Simulation summary

amorphous Al2O3 with 7.2 OH per nm², reaction O-H* + MoF6 → O-MoF5* + HF at a full inhibitor layer of ethanol (bound by EtOH + OH* → C2H5O* + H2O; 5.4 per nm²), less one molecule per cell,, 1.11 nm² cell / HSE06-D3(BJ)//r2SCAN+rVV10 (remark: not checked against measurements; one patch of a glass that a learned potential made; the slab has a lower form) / ETS relative to the separated reactants 0.78 eV / activation barrier relative to the adsorbed state 1.38 eV / ΔETS = ETS(with inhibitor) − ETS(without inhibitor), best site on each surface 2.04 eV / ΔEr for forming the adsorbed products from the non-interacting reactants -0.39 eV / reaction energy to the fully separated products, referenced to the separated reactants -0.42 eV
bare W(110), reaction Mo(NtBu)2(NMe2)2 → Mo(NtBu)(NMe2)2* + NtBu* (Mo(NtBu)2(NMe2)2 = bis(tert-butylimido)bis(dimethylamido)molybdenum) at a full inhibitor layer of acetic acid (bound by AcOH → C2H3O2* + ½ H2; 7.4 per nm²), less one molecule per cell,, 1.48 nm² cell / r2SCAN+rVV10 (remark: not checked against measurements; a surface atom is drawn up, over an unknown barrier; from a constrained structure, not a true saddle; the inhibitors move aside, over an unknown barrier) / ETS relative to the separated reactants 8.14 eV / activation barrier relative to the adsorbed state 8.75 eV / ΔETS = ETS(with inhibitor) − ETS(without inhibitor), best site on each surface 13.32 eV
amorphous TiO₂ with 4.1 OH/nm², reaction O-[C4H12NSi]* + Hf(NMe2)4 → O-Hf(NMe2)3* + [C4H12NSi]NMe2* (Hf(NMe2)4 = tetrakis(dimethylamido)hafnium) at a full inhibitor layer of bis(dimethylamino)dimethylsilane (bound by SiMe2(NMe2)2 + H* → SiC4H12N* + C2H7N; 2.0 per nm²), lateral cell area: 1.46 nm² / optB88-vdW//r2SCAN+rVV10 (remark: not checked against measurements; from a constrained structure, not a true saddle; one patch of a glass that a learned potential made; the true top may be higher) / ETS relative to the separated reactants -0.09 eV / activation barrier relative to the adsorbed state 1.08 eV
amorphous HfO₂ with 6.7 OH/nm², reaction [C4H9S]* + MoO2Cl2 → Cl* + [C4H9S]MoO2Cl at a full inhibitor layer of butanethiol (bound by BuSH + OH* → C4H9S* + H2O; 3.3 per nm²), lateral cell area: 1.19 nm² / rev-vdW-DF2//r2SCAN+rVV10 (remark: not checked against measurements; from a constrained structure, not a true saddle; one patch of a glass that a learned potential made; the constraint may raise the top; the products lie above the transition state) / ETS relative to the separated reactants -0.49 eV
NH₂/NH-terminated amorphous Si₃N₄ (4.3 NH₂/nm², 4.3 NH/nm²), reaction N-H* + HfCp(NMe2)3 → N-Hf(C5H5)(NMe2)2* + HNMe2 (HfCp(NMe2)3 = (cyclopentadienyl)tris(dimethylamido)hafnium) at a full inhibitor layer of methanesulfonic acid (bound by MeSO3H + NH2* → CH3SO3* + NH3; 3.4 per nm²), lateral cell area: 1.16 nm² / ωB97M-V//r2SCAN+rVV10 (remark: not checked against measurements; a spectator ligand has slipped on or left its metal; from a constrained structure, not a true saddle; its edge-sharing tetrahedra may be unusually reactive; one patch of a glass that a learned potential made; the slab has a lower form) / ETS relative to the separated reactants 1.50 eV / activation barrier relative to the adsorbed state 2.42 eV / ΔETS = ETS(with inhibitor) − ETS(without inhibitor), best site on each surface 2.04 eV
Si₂₇C₁₈O₄₅H₅₄ model of organosilicate glass (SiCOH) with a methyl-to-silicon ratio of 2:3, reaction Si-CH3 + CH3OH → Si-OCH3 + CH4 of one molecule with one Si-CH3 bond, attack on Si bonded to 3 O and 1 C, cleaving one typical 1.85 Å bond to C that carries 3 H and 1 Si, at 111°, 111° and 111° to that bond / r2SCAN+rVV10 (remark: barely checked against measurements; the glass is a bond-switching model; probably about 0.2 eV too low, to judge by coupled cluster on molecules) / ΔE‡ (relative to the separated gas molecule and glass) 1.76 eV / activation barrier ΔE‡ referenced to the molecule's most stable precursor state at the bond 2.22 eV
Si₂N₂O glass, reaction Si-O + H2 → Si-H + H-O of one molecule with one Si-O bond, for one representative 1.65 Å Si–O bond, attacked Si coordinated by 1 O and 3 N, leaving O by 2 Si, Si–O–Si angle 115° / rev-vdW-DF2 on r2SCAN+rVV10 geometries (remark: barely checked against measurements; a learned potential made the glass; probably about 0.2 eV too low, to judge by coupled cluster on molecules) / ΔE‡ (relative to the separated gas molecule and glass) 3.02 eV / activation barrier ΔE‡ referenced to the molecule's most stable precursor state at the bond 2.45 eV
a-SiCN:H (39 at.% H, Si₃₆N₂₂C₂₈H₅₄), reaction Si-CH3 + NH3 → Si-NH2 + CH4 of one molecule with one Si-CH3 bond, attack on Si bonded to 2 N and 2 C, cleaving one typical 1.87 Å bond to C that carries 3 H and 1 Si, at 107°, 111° and 115° to that bond / r2SCAN+rVV10 (remark: barely checked against measurements; the glass is a bond-switching model; probably about 0.2 eV too low, to judge by coupled cluster on molecules) / ΔE‡ (relative to the separated gas molecule and glass) 2.26 eV
Mo (110), bare, reaction MoCl5 → MoCl4* + Cl* at a full inhibitor layer of 1-hexyne (bound by BuCCH → C6H9* + ½ H2; 5.9 per nm²), less one molecule per cell,, lateral cell area: 1.54 nm² / rev-vdW-DF2//r2SCAN+rVV10 (remark: not checked against measurements; from a constrained structure, not a true saddle; the inhibitors move aside, over an unknown barrier; the top may be a constrained point on the way into the layer) / ETS relative to the separated reactants -0.26 eV
amorphous SiO2 with 4.1 OH per nm², reaction O-H* + Ru(EtCp)2 → O-Ru(EtCp)* + EtCpH (Ru(EtCp)2 = bis(ethylcyclopentadienyl)ruthenium) at a full inhibitor layer of butanoic acid (bound by nPrCOOH + OH* → C4H7O2* + H2O; 3.4 per nm²), 1.45 nm² cell / ωB97M-V//r2SCAN+rVV10 (remark: not checked against measurements; a higher saddle may lie on the way; one patch of a glass that a learned potential made; the slab has a lower form) / ETS relative to the separated reactants 3.20 eV / activation barrier relative to the adsorbed state 4.19 eV
bare TiN(100), reaction [C4H9S]* + Ru(PhEt)(Et-chd) → [C4H9S]Ru(PhEt)* + Et-chd (Ru(PhEt)(Et-chd) = (1-ethyl-1,4-cyclohexadiene)(ethylbenzene)ruthenium) at a full inhibitor layer of butanethiol (bound by BuSH → C4H9S* + ½ H2; 5.6 per nm²), less one molecule per cell,, 1.78 nm² cell / optB88-vdW//r2SCAN+rVV10 (remark: not checked against measurements; from a constrained structure, not a true saddle; its electronic state is in doubt; the reference layer relaxed to a lower form) / ETS relative to the separated reactants 3.55 eV / activation barrier relative to the adsorbed state 4.45 eV
amorphous HfF4, ligand transfer F* + BCl3 → Cl* + BFCl2, which hands Cl to a top Hf atom (originally bonded to 6 F), 1.39 nm² cell / ωB97M-V//r2SCAN+rVV10 (remark: r2SCAN+rVV10 missed its lab check on barriers; a lower path may exist; much of the barrier may be the way back from a partly reacted state; one site of one small amorphous model) / transition state energy with respect to the separated reactants -0.38 eV / barrier for the reverse step, starting from the adsorbed products 0.37 eV / max_(i<j) (Ej − Ei) along the reaction path, including desorption 0.32 eV
bare Ru(0001), reaction HfCl4 → HfCl3* + Cl* at a full inhibitor layer of thiophene (bound by thiophene → C4H4S*; 2.5 per nm²), less one molecule per cell,, 1.57 nm² cell / optB88-vdW//r2SCAN+rVV10 (remark: not checked against measurements; an unconfirmed saddle) / ETS relative to the separated reactants -1.87 eV / ΔETS = ETS(with inhibitor) − ETS(without inhibitor), best site on each surface 0.37 eV
hydroxylated m-ZrO₂(-111) (4.5 bridging OH nm⁻²), reaction O-Zr(C5H5)(NMe2)2* + O3 → O-Zr(NMe2)2(C5H5O3)* (oxidant's insertion; following O-H* + ZrCp(NMe2)3 → O-Zr(C5H5)(NMe2)2* + HNMe2; the grafted Zr is bonded to two O of the surface), 1.33 nm² slab cell / rev-vdW-DF2//r2SCAN+rVV10 (remark: not checked against measurements; a higher saddle may lie on the way; one determinant describes ozone poorly) / ETS relative to separated reactants -0.02 eV / reverse activation barrier Ea(rev) 0.93 eV
silicon-rich amorphous SiN:H containing 13 at.% hydrogen (modeled as Si₅₂N₅₆H₁₆), reaction Si-H + HF → Si-F + H2 of one molecule with one Si-H bond, one 1.47 Å bond chosen for a low-energy saddle point, first coordination shell 1 H + 3 N around the attacked Si and 1 Si around the leaving H / r2SCAN+rVV10 (remark: barely checked against measurements; the glass is a bond-switching model; probably about 0.2 eV too low, to judge by coupled cluster on molecules; the highest of 2 saddles; the H passes by way of another atom) / ΔE‡ (relative to the separated gas molecule and glass) 0.93 eV / activation barrier ΔE‡ referenced to the molecule's most stable precursor state at the bond 0.08 eV
organosilicate glass (SiCOH) with 25% of the bridging O atoms replaced by CH₂ (Si₃₂C₁₆O₄₈H₃₂ supercell), reaction Si-C + HF → Si-F + H-C of one molecule with one Si-C bond, one site picked for a low-lying product, d(Si–C) = 1.87 Å, attacked Si bound to 2 O + 2 C, leaving C to 2 H + 2 Si, ∠Si–C–X = 107°, 111°, 116° / PBE0-D3(BJ) on r2SCAN+rVV10 geometries (remark: barely checked against measurements; the glass is a bond-switching model; probably about 0.2 eV too low, to judge by coupled cluster on molecules) / ΔE‡ (relative to the separated gas molecule and glass) 1.40 eV / activation barrier ΔE‡ referenced to the molecule's most stable precursor state at the bond 1.87 eV
Si₄₄N₆₂H₂₆ supercell representing amorphous SiN:H with 20 at% H, reaction Si-H + HBr → Si-Br + H2 of one molecule with one Si-H bond, for one reaction site picked to give a low-energy product, where H bonded to 1 Si is displaced from Si bonded to 1 H and 3 N, breaking a 1.48 Å bond / rev-vdW-DF2 on r2SCAN+rVV10 geometries (remark: barely checked against measurements; the glass is a bond-switching model; probably about 0.2 eV too low, to judge by coupled cluster on molecules) / ΔE‡ (relative to the separated gas molecule and glass) 0.88 eV / activation barrier ΔE‡ referenced to the molecule's most stable precursor state at the bond 1.62 eV
Si(100)-2×1:H, with a single H on every dimer atom, reaction Si-H* + Ru(EtCp)(dmpd) → Si-Ru(dmpd)* + EtCpH (with further changes of bonds; Ru(EtCp)(dmpd) = (2,4-dimethylpentadienyl)(ethylcyclopentadienyl)ruthenium), lateral cell area: 1.18 nm² / HSE06-D3(BJ)//r2SCAN+rVV10 (remark: r2SCAN+rVV10 missed its lab check on barriers; a lower path may exist; the saddle covers only part of the step) / ETS relative to the separated reactants 0.98 eV
Co (0001), bare, reaction Hf(NMe2)4 → C8H23HfN4* + H* (by C-H scission; Hf(NMe2)4 = tetrakis(dimethylamido)hafnium) at a full inhibitor layer of acetic acid (bound by AcOH → C2H3O2* + ½ H2; 6.8 per nm²), less one molecule per cell,, lateral cell area: 1.47 nm² / r2SCAN+rVV10 (remark: not checked against measurements; an unconfirmed saddle) / ETS relative to the separated reactants 0.71 eV / activation barrier relative to the adsorbed state 1.33 eV
amorphous InGaZnO₄ with 6.9 OH/nm², reaction O-H* + Ru(tmm)(CO)3 → O-Ru(CO)3(tmm·H)* (Ru(tmm)(CO)3 = tricarbonyl(trimethylenemethane)ruthenium) at a full inhibitor layer of (dimethylamino)trimethylsilane (bound by SiMe3(NMe2) + H* → SiC3H9* + C2H7N; 3.4 per nm²), lateral cell area: 1.16 nm² / HSE06-D3(BJ)//r2SCAN+rVV10 (remark: not checked against measurements; a surface atom is drawn up, over an unknown barrier; from a constrained structure, not a true saddle; one patch of a glass that a learned potential made; the slab has a lower form) / ETS relative to the separated reactants 3.16 eV / activation barrier relative to the adsorbed state 3.62 eV / ΔETS = ETS(with inhibitor) − ETS(without inhibitor), best site on each surface 2.81 eV
amorphous SiO2 with one OH group to six Si (modelled as Si36O75H6), reaction Si-OH + H2 → Si-H + H2O of one molecule with one Si-OH bond, lowest found in a search over such bonds / r2SCAN+rVV10 (remark: barely checked against measurements; the glass is a bond-switching model; probably about 0.2 eV too low, to judge by coupled cluster on molecules) / ΔE‡ (relative to the separated gas molecule and glass) 2.19 eV
bare TiSi₂ (C54) (001), reaction [C4H7O]* + Ru(tmm)(CO)3 → [C4H7O]Ru(tmm)(CO)2* + CO (Ru(tmm)(CO)3 = tricarbonyl(trimethylenemethane)ruthenium) at a full inhibitor layer of butanal (bound by butanal → C4H7O* + H*; 3.8 per nm²), lateral cell area: 1.57 nm² / r2SCAN+rVV10 (remark: not checked against measurements; from a constrained structure, not a true saddle; the constraint may raise the top; the slab has a lower form) / ETS relative to the separated reactants 1.67 eV / activation barrier relative to the adsorbed state 2.33 eV